Computed values

| Compound | Case | Theory | Remark | Resonance frequency for phonon scattering [THz] |
|---|---|---|---|---|
| β-SiC | Ga-for-Si substitution (Ga_Si), defect charge of -1 | HSE06 (partly with r²SCAN force constants) + T-matrix | not checked against measurements; the defect's scattering is probably a little low; a weak resonance can come from the cell's size | 5.8 |